DFT results

one Zr atom on free-standing monolayer 1T-ZrS2 with one S vacancy in the upper face by rev-vdW-DF2 on r²SCAN+rVV10 geometries (remark: the same calculation in r2SCAN+rVV10 missed its lab check) -> E_sheet + E_free atom − E_sheet+atom at the most stable site 6.44 eV, saddle-point energy for passing through, measured from the free-atom limit -4.33 eV, energy of the lowest-energy site referenced to the adatom on the pristine sheet -0.48 eV, energy at the top of the pass-through path measured from the adatom state on the pristine monolayer 1.63 eV
diamond cubic Si [Fd-3m], interstitial Ca, charge 0, spin 1, about C3v symmetry, nucleus: Si with 4 Si at 2.33 to 2.49 Å and 1 Ca at 2.82 Å, 2.82 Å from the atom with the most spin, mean of 3 alike by HSE06 hybrid DFT (remark: probably depends on the cell's size; rough, as it's sensitive to the k-mesh; the isotropic part lacks core polarization) -> smallest-magnitude principal value of the ²⁹Si hyperfine tensor 1.60 MHz, ²⁹Si hyperfine parameter A2 (principal values ordered by magnitude) 3.25 MHz, ²⁹Si HF tensor principal value Aii (largest in magnitude) -4.02 MHz
Al-terminated Ni2Al3(10-11): AlH3(N(CH3)3)* -> AlH2(N(CH3)3)* + H* by harmonic transition-state theory on RPBE//rev-vdW-DF2 -> decadic logarithm of the forward rate coefficient in s⁻¹ at 200 °C 9.9, decadic logarithm of the forward rate coefficient in s⁻¹ at 300 °C 10.6, decadic logarithm of the forward rate coefficient in s⁻¹ at 400 °C 11.1, log10 of the reverse reaction rate per site in s⁻¹ at unit coverages and 300 °C 10.1, log10 of the reactive sticking coefficient at 300 °C 0.0
gas-phase formation of InH(CH3)2 and GeH3CH3 from In(CH3)3 and GeH4 via ligand exchange by ωB97X-D3(BJ) -> d(In-C) for the reacting bond of reactant 1 2.15 Å, Mayer bond index for the In-C bond that reacts in the first reactant 1.03, In Hirshfeld charge (first reactant) 0.60 e, reacting Ge-H bond distance in reactant 2 1.53 Å, MBO of the reacting Ge–H bond in reactant 2 0.96, Hirshfeld (stockholder) charge of germanium in the second reactant 0.24 e
amorphous In-Zn oxide (In:Zn = 1:5), O atom (bonded to 4 Zn; 3.34 Å from the defect) at an O vacancy (charge 0; the missing O was bonded to 2 In and 2 Zn; nearest metals In at 1.7 Å, Zn at 1.9 Å, Zn at 2.1 Å, In at 2.9 Å and Zn at 3.2 Å) by LAK on r²SCAN geometries (remark: such values missed their lab check; a learned potential made the glass; it may ionize in a larger cell) -> ¹⁷O C_Q -2.00 MHz
Rh(CH2CHCH2)3* → Rh(CH2CHCH2)2* + CH2CHCH2* on CO-precovered Rh(211) (7.3 CO/nm²), 1.78 nm² cell by optB88-vdW//rev-vdW-DF2 (remark: the same calculation in rev-vdW-DF2 missed its lab check on clean surfaces' barriers; an adsorbed state may be short-lived) -> activation energy from the adsorbed reactant 0.02 eV
initially bare GaAs(110), after adsorbing 13.3 Cl per nm², 1.35 nm² cell by HSE06//r²SCAN+rVV10 (remark: a rebuilt layer, which a real surface needn't reach; r2SCAN+rVV10 missed its lab check on level shifts) -> change in the vacuum level from the unmodified surface, with potentials aligned deep in the slab 1.54 eV
β-Si3N4, pair made of Ge replacing Si and H in an interstitial position (Ge_Si–H_i), net spin 0 μB at charge +1 and 1 μB at charge 0 by HSE06 hybrid DFT (remark: it has rearranged away from the named sites; one charge is never the lowest (negative U)) -> (0/+) level relative to the valence band maximum 3.70 eV, donor ionization energy (0/+) 2.07 eV
reaction Cu(acac)2* + H* → Cu(acac)* + Hacac* on Al/Cu-terminated η2-CuAl(001) (axes b < c < a), Hacac: acetylacetone (enol), acac: acetylacetonate by harmonic transition-state theory on rev-vdW-DF2 (remark: this method missed its lab check on barriers; the path's real top is probably higher; only an estimate, as no saddle converged) -> log₁₀(k1/s⁻¹), forward step, per site with θ = 1 for each adsorbed reactant, T = 200 °C -3.3, log₁₀(k1/s⁻¹), forward step, per site with θ = 1 for each adsorbed reactant, T = 300 °C -0.6, log₁₀(k1/s⁻¹), forward step, per site with θ = 1 for each adsorbed reactant, T = 400 °C 1.4, log10 of the reverse reaction rate per site in s⁻¹ at unit coverages and 300 °C -4.0
gas-phase dissociative ionization e⁻ + CrO2(NEtMe)2 → CrO2(NEtMe)⁺ (rearranged) + NEtMe + 2 e⁻ by PBE0-D3(BJ)//ωB97X-D3(BJ) (remark: not checked against measurements; the double hybrid and the other functionals disagree; a ground state's spin is unsure) -> thermochemical threshold at 0 K 10.74 eV
a-InGaZnO (In:Ga:Zn = 1:4:1), Ga atom (bonded to 5 O at 1.85 to 2.11 Å), defect-free, quenched sample 5 by HSE06 on r²SCAN geometries (remark: such values missed their lab check; a learned potential made the glass) -> quadrupole interaction constant C_Q of the ⁷¹Ga nucleus 14.1 MHz
unsupported w-AlN(0001) film (P6_3mc, 2 cation layers), 2×2 cell, with 3 × (OH⁻ added on the positive face and H⁺ added on the negative face) per 33 Å² cell by HSE06 on r²SCAN+rVV10 geometries (remark: not checked against measurements; it may have no barrier to the lower form; sensitive to the arrangement of H; only metastable; the k-mesh can miss a band edge) -> IE (positive polar face) 6.97 eV, IE of the P⁻ face 4.75 eV, EA (positive polar face) 3.08 eV, EA of the negatively polarized surface 0.86 eV, theoretical energy gap (counting any surface states) 3.9 eV